Computed values

MgAl2O4 spinel (Fd-3m), W on Al's site / DD-RSH-CAM (remark: spin-orbit coupling matters here, and is left out; less sure for a partly filled d or f shell; the host's gap may be too wide) / E(3+/2+) - E_VBM 3.05 eV / E_CBM - E(3+/2+) 6.18 eV / E(2+/+) - E_VBM 4.08 eV / E_CBM - E(2+/+) 5.15 eV / E(+/0) - E_VBM 5.28 eV / donor ionization energy (+/0) 3.96 eV
hexagonal 2H-MoS2 (P63/mmc) with Mo sites 4.17% occupied by Os (7.7×10²⁰ dopants/cm³), bulk vdW solid, neutral dopant array, undoped-host lattice parameters from r2SCAN+rVV10, site point group mm2, SOC off / HSE06 on r2SCAN+rVV10 geometries (remark: not checked against measurements) / computed undoped host band gap 1.489 eV / computed energy gap between the highest occupied and lowest unoccupied bands of the doped cell on the k-point mesh 0.969 eV
reaction Ir(MeCp)(chd)* → Ir(MeCp)* + chd* on Ir(111) precovered with 1.2 (MeCp) per nm², 1.61 nm² cell, chd: 1,3-cyclohexadiene / harmonic transition-state theory on r2SCAN+rVV10//rev-vdW-DF2 (remark: the same calculation in rev-vdW-DF2 missed its lab check on clean surfaces' barriers; the path may rise further; only an estimate, as no saddle converged; may be too fast, as any rise to the separated fragments isn't counted) / log10 of the forward rate constant in s⁻¹ at 200 °C 3.7 / log10 of the forward rate constant in s⁻¹ at 300 °C 5.2 / log10 of the forward rate constant in s⁻¹ at 400 °C 6.2
amorphous ternary oxide containing indium and gallium in a mole ratio of 1 to 1, O atom (bonded to 2 In and 1 Ga at 1.84 to 2.24 Å), no defects, quench #8 / HSE06 on r2SCAN geometries (remark: such values missed their lab check; a learned potential made the glass; the sign means little, as η is near 1) / ¹⁷O C_Q 4.89 MHz
Si dangling bond backed by two O and one Si near the SiO2/Si(001) interface (model 2), 0.9 Å into the amorphous SiO2 from interface 1, total charge +1, reaction: Si-H → bare Si + H on a nearby anion / r²SCAN (remark: one path at one site in one model; only H's modes are counted; the same calculation in HSE06 missed its lab check) / zero-point energy of the transition state minus that of the reactant state, with hydrogen -0.104 eV / forward-barrier shift from zero-point motion with deuterium -0.073 eV / zero-point energy correction to the reverse barrier for hydrogen -0.146 eV / ΔE_ZPE,rev (D) -0.103 eV / ΔE_ZPE (reaction, H) 0.042 eV / zero-point energy contribution to ΔE of reaction, with deuterium 0.030 eV
RuAl (Pm-3m), Al-site K (K_Al) / r²SCAN (remark: not checked against measurements) / solution energy of K relative to bulk K and bulk Al 8.26 eV
α-cristobalite SiO2(101) with 4.9 single silanols per nm², band of the Si-O stretch of OH bonded to Si (mixed with the bend of OH bonded to Si; motion of the slab's own bonds; the lower in wavenumber of 2 such; 2 modes per cell) at the reacting site after the step O-H* + HfCp2Me2 → O-Hf(C5H5)2Me* + CH4, 1.6 nm² cell / r2SCAN+rVV10 (remark: the product may have lower forms) / average length of the stretching bonds 1.624 Å / interatomic force constant along the bond axis, from the Cartesian Hessian 27.2 eV/Å² / relative contribution of the named vibration to the band 42 %
Al7BN8 (Cm), B-site Pt (Pt_B), alloy with an ordered atomic arrangement / r2SCAN with HSE06 band edges / lowest stable net charge -3 e
α-Al2O3 (R-3c), Al-site Pt (Pt_Al), charge state -2, total spin 1/2, approximate point group C1 / HSE (remark: this charge is never the stable one) / total net spin on aluminum atoms 0.02 electrons / total net spin on oxygen atoms 0.26 electrons / total net spin on platinum atoms 0.72 electrons
α-PdCl2(110), reaction Pd(Me2amd)* + Cl* + H(Me2amd)(g) → Pd(Me2amd)2* + HCl(g) (Me2amd = N,N'-dimethylacetamidinate) at a top Pd atom (originally bonded to 4 Cl), 1.55 nm² cell / HSE06-D3(BJ)//r2SCAN+rVV10 (remark: not checked against measurements) / reaction energy of ligand uptake 0.23 eV
bare (10-10) facet of GaN, band of the rock of CH3 bonded to N (the highest in wavenumber of 3 such; one mode per cell) at the reacting site after the step SiMe3(NMe2) → SiMe3* + NMe2*, cell covering 1.0 square nanometres / r2SCAN+rVV10 (remark: the product may have lower forms) / vibrational frequency in the harmonic approximation 1260 cm^-1
antipolar orthorhombic (Pbca) ZrO2 doped with 6.25 cat.% Ba, charge-compensated by oxygen vacancies on 3.12% of the O sites, lattice-matched to the polar phase's (001) plane under 0% biaxial strain, own minimum-energy orientation, cation disorder from a single Zr30Ba2O62 SQS / r2SCAN+rVV10 / average Bader charge per Ba atom 1.54 e / average Bader charge per Zr atom 2.68 e / average Bader charge per O atom -1.34 e
pristine Cu(111), O atom (bonded to C; O-C 1.14 Å) of intact adsorbed Ni(CO)4, surface concentration Γ = 1.14 nm⁻² / r2SCAN on r2SCAN+rVV10 geometries (remark: a charge-transfer final state, so the main line may lie higher) / Bader atomic charge q(O) in the core-hole final state, hole charge counted -0.71 e / Bader electrons gained by the adsorbate upon core-hole creation (overestimates the charge transfer) 0.96
rutile GeO2 (P42/mnm), N on O's site, net spin 1 μB at charge +4 and 0 μB at charge +3, in a metastable form at charge +3 / HISS (remark: it has rearranged away from the named sites; the same atoms are lower as another defect; one charge is never the lowest (negative U); such values missed their lab check) / PL FWHM (0 K, electron capture, initial charge +4) 0.76 eV
outward diffusive transport of H at the mixed Si–Ti termination of TiSi(210), axes b < c < a, the most weakly bound atom of an adsorbed layer of 10.3 H atoms/nm² (10 per cell), with the others left on the surface, from its most stable site 2.15 to 4.3 Å deep to that up to 2.15 Å deep, no tunneling / RPBE + harmonic transition-state theory on rescaled rev-vdW-DF2 geometries and vibrations (remark: not checked against measurements; the saddle leads to a state with another adatom moved) / log₁₀(k/s⁻¹) at 200 °C 5.3 / log₁₀(k/s⁻¹) at 300 °C 6.7 / log₁₀(k/s⁻¹) at 400 °C 7.7
CuAu-type In0.5Ga0.5As, Zn–Si complex (Zn_Ga–Si_Ga), layer-by-layer In/Ga ordering on (001) in place of the nearly random real alloy, charge q = 0, Cs-symmetric / HSE06 at r2SCAN's lattice / Si–As separation averaged over 4 neighbours of the defect's silicon atom (64-site supercell, single-k-point sampling) 2.404 Å